Simulation summary

- Bi2Sb2Ga2Te9 (C2/m), sheet, 2 layers: DFT-HSE06 (remark: doubtful: this k-mesh is coarse for a metal) electron affinity 4.6 eV
- potassium copper oxide (KCuO2) (Cmcm, No. 63), (100) surface plane, thickness t = 6.7 Å: r2SCAN+D3(BJ)-ATM electron affinity 3.6 eV